Simulation summary

* triclinic CaMn3O15Si5Zn (P-1, no. 2): r2SCAN+U m*_h,a 1.8 m0
* tetragonal Fe2La2O7Sr (I4/mmm, no. 139): r2SCAN+U effective hole mass parallel to the ab plane 0.69 m0
* triclinic BeCl3Na (P-1, no. 2): r2SCAN+rVV10 hole eff. mass (7° from [011]) 2.0 m0, hole effective mass at 7° from the normal to the bc plane 5.1 m0, hole eff. mass (4° from [01−1]) 23 m0
* monoclinic Cs2O6OsRb3 (C2/m, no. 12): DFT (r2SCAN) hole effective mass at 10° from the normal to the bc plane 6.3 m0, m_h* (10° from c) 11 m0, hole mass along the b-axis 16 m0
* ZnRuCl6 (C2/m): r2SCAN+rVV10 hole effective mass along [101] 0.87 m0
* C7H7N2O8Pr (P-1): r2SCAN+rVV10 m* of holes at 7° from the a-axis 32 m0, hole eff. mass (14° from [011]) 33 m0
* CoTiNbO6 (P42nm): r2SCAN+U effective hole mass parallel to the ab plane 1.9 m0, m_h* along c 2.0 m0
* monoclinic Mg2O8Ti3 (C2/m, no. 12): DFT (r2SCAN) m_h* normal to the bc plane 0.86 m0, m_h* along c 2.9 m0, hole mass along the b-axis 3.1 m0
* rhombohedral F3LiV (R3c, no. 161): r2SCAN+U effective hole mass parallel to the ab plane 14 m0, m_h* along c 11 m0
* monoclinic ordered Rb0.5K1.5CuAs (Pm, no. 6): r2SCAN+rVV10 hole eff. mass (12° from [101]) 2.9 m0, hole mass along the b-axis 3.0 m0, hole eff. mass (16° from [10−1]) 6.7 m0
* monoclinic CrO4Sr2 (P21/m, no. 11): r2SCAN+U m* of holes at 3° from the a-axis 2.6 m0, hole mass along the b-axis 4.9 m0, hole mass 3° off the ab-plane normal 41 m0
* tetragonal Ba2Fe3O8Y (P4/mmm, no. 123): r2SCAN+U effective hole mass parallel to the ab plane 0.46 m0